Calculated properties

compound & symmetry & case & theory & formation energy [eV/atom] & experiment \\
\hline
IrSiS & P21/c, monoclinic & - & r²SCANh & -0.78 & - \\
NiCuAsO4 & Cmcm, orthorhombic & - & r²SCAN+U & -1.17 & - \\
Cu2Mg2Ba3P4 & P-3m1, trigonal & - & hybrid DFT (HSE06) & -0.96 & - \\
HfRuTe & F-43m & - & r²SCAN+rVV10 & -0.72 & - \\
AlCu2Ca2 & Immm, orthorhombic & - & DFT (r2SCAN) & -0.23 & - \\
CuBiSrS3 & Cmcm, orthorhombic & - & DFT (r2SCAN) & -1.05 & - \\
V13O16 & I-42m & - & r²SCAN+U & -2.33 & - \\
RuSi2 & Cmce, orthorhombic & - & r²SCAN+rVV10 & -0.57 & RuSi2 (phase not stated): formation enthalpy -16 kcal/mol, or -0.231 eV/atom (298 K) \\
NaInB2N2 & P63/mmc & - & DFT (r2SCAN) & -0.96 & - \\
W2Ti2NaN5 & R-3m, rhombohedral & - & DFT (r2SCAN) & -1.14 & - \\
MoWLa2O6 & P21/c, monoclinic & - & r²SCAN+U & -2.86 & - \\
ScSiS3 & R-3 & - & DFT (r2SCAN) & -1.40 & - \\
ScCsC6Te2 & P21/m, monoclinic & - & r²SCAN+rVV10 & -0.52 & - \\
In4Rh2Hf5 & Pbam, orthorhombic & - & DFT (r2SCAN) & -0.56 & - \\
CaLaPd2Sb & Imm2 & - & DFT (r2SCAN) & -1.00 & - \\
Ir5ScCsGe2 & P4/mmm, tetragonal & - & DFT (r2SCAN) & -0.43 & - \\
Ta2O5 & Fm-3m, cubic & - & hybrid DFT (HSE06) & -2.81 & Ta2O5 (phase not stated): formation enthalpy -3.05 eV/atom \\
Ni9O14 & P-1, triclinic & - & r²SCAN+U & -0.91 & - \\
anhydrite (CaSO4) & - & - & HSEsol & -2.39 & formation enthalpy -1434.1 kJ/mol (orthorhombic, 298 K) \\
Zr2TaCN2 & I4/mmm & - & DFT (r2SCAN) & -1.48 & - \\
MnIn14TcO24 & P-1 & - & DFT (r2SCAN) & -1.83 & - \\
In4Se3 & P-3m1 & - & r²SCAN+D4 & -0.50 & - \\
NiLaLi & Pnma, orthorhombic & - & DFT (PBEsol) & -0.13 & - \\
CuPS3 & P42/mnm, tetragonal & NSP calculation & DFT (r2SCAN) & -0.31 & - \\